Simulation summary

- Al2GaAs3 [P3m1, trigonal], Mg(Ga) defect, 1 in every 4 substituted: DFT (r2SCAN) (remark: doubtful) total magnetic moment per cell 0.222 μ_B, largest single-site spin moment (m_max) 0.028 μ_B
- cubic aluminium antimonide, V(Sb)⁰ defect, 32-atom host supercell: hybrid DFT (HSE06) (remark: doubtful) total magnetic moment per cell 0.500 μ_B, largest single-site spin moment (m_max) 0.024 μ_B
- cuprite (red copper oxide), P(O) defect, 1 in every 8 substituted: r2SCAN+D3(BJ) (remark: doubtful) total magnetic moment per cell 0.971 μ_B
- Ta2ScLaO8 [P1, triclinic], P(O) defect (site 3 of 8), 1 in every 16 substituted: DFT (PBEsol) total magnetic moment per cell 1 μ_B, largest single-site spin moment (m_max) 0.276 μ_B
- ordered Sn0.0625Ge0.0625Si0.875 [Cm, monoclinic], V(Si)⁰ defect (site 5 of 10), 32-atom host supercell: PBEsol0 total magnetic moment per cell 0.000 μ_B, largest single-site spin moment (m_max) 0.000 μ_B
- ordered Cs0.5Rb0.5O [Imm2, orthorhombic], V(Rb)⁰ defect, 32-atom host supercell: RPBE (remark: doubtful) total magnetic moment per cell 0.904 μ_B
- Li3Cl2Br [P3m1, trigonal], S(Br) defect (site 2 of 2), 1 in every 8 substituted: DFT (LDA) total magnetic moment per cell 1 μ_B, largest single-site spin moment (m_max) 0.449 μ_B
- NiMn2O3 [P-3m1, trigonal], O(i)⁰ defect, 48-atom host supercell: r2SCAN+rVV10 total magnetic moment per cell 2 μ_B, largest single-site spin moment (m_max) 4.064 μ_B
- ordered Ga0.5Al0.5N [P3m1, trigonal], Al(i)⁰ defect, biaxially strained by +1.6% in the (0001) plane, cell of 32 atoms: DFT (PBE) (remark: doubtful) total magnetic moment per cell 0.145 μ_B, largest single-site spin moment (m_max) 0.013 μ_B
- ordered Ge1.5Si1.5N4 [C2, monoclinic], Sb(Ge) defect (site 1 of 2), 1 in every 6 substituted: DFT (PBE) (remark: doubtful: the k-mesh, or the interpolation on it, may be too coarse) total magnetic moment per cell 0.925 μ_B
- SnTi2MnO6 [R3, rhombohedral], Mn(Sn)⁰ defect, 40-atom host supercell: DFT (PBEsol) total magnetic moment per cell 25 μ_B, largest single-site spin moment (m_max) 4.410 μ_B
- Pb6SeTe5 [P-3m1, trigonal], Sb(Pb) defect (site 3 of 3), 1 in every 18 substituted: hybrid DFT (HSE06) (remark: doubtful) total magnetic moment per cell 0.491 μ_B, largest single-site spin moment (m_max) 0.026 μ_B
- ordered Ga0.6Al0.4Sb [Cm, monoclinic], V(Sb)⁰ defect (site 4 of 5), 30-atom host supercell: LAK (remark: doubtful: the moment doesn't fit the electron count, so bands are partly filled on this k-mesh) total magnetic moment per cell 0.667 μ_B, largest single-site spin moment (m_max) 0.124 μ_B
- NaAuF4 [I4/mcm], neutral F interstitial, 24-atom cell: DFT (r2SCAN) total magnetic moment per cell 1.001 μ_B, largest single-site spin moment (m_max) 0.455 μ_B
- O3-RhNaO2 [R-3m, rhombohedral], Ni(Rh) defect, +0.75% (0001) epitaxial strain, dopant fraction 1/7: DFT (PBEsol) total magnetic moment per cell 2.992 μ_B, largest single-site spin moment (m_max) 1.517 μ_B
- Sn2GeSiO8 [P2], In substituting for Ge, 1 in 4: r2SCAN+D3(BJ) total magnetic moment per cell 1 μ_B, largest single-site spin moment (m_max) 0.105 μ_B